Calculated properties

formula & symmetry & case & method & result \\
\hline
C2 Mo1 Si2 Ta3 & P3m1, No. 156 & - & r2SCAN+SOC & density of states N(E) averaged over approximately E$_{F}$ ± 0.2 eV 0.305 states/eV per atom \\
Cd1 La1 Si1 & I4$_{1}$md, No. 109 & constrained to the LaAgSi lattice & r²SCAN & density of states N(E) averaged over approximately E$_{F}$ ± 0.2 eV 0.562 states/eV per atom \\
Bi1 Hf1 Zr1 & I4/mmm, No. 139 & - & GGA-PBEsol & density of states N(E) averaged over approximately E$_{F}$ ± 0.2 eV 0.779 states/eV per atom; C$_{11}$ 112.1 GPa; C$_{12}$ 86.82 GPa; C$_{13}$ 89.01 GPa; C$_{33}$ 201.2 GPa; C$_{44}$ -5.41 GPa \\
Rh4 Ta3 V1 & I4/mmm, No. 139 & - & HSE12s & density of states N(E) averaged over approximately E$_{F}$ ± 0.2 eV 0.574 states/eV per atom \\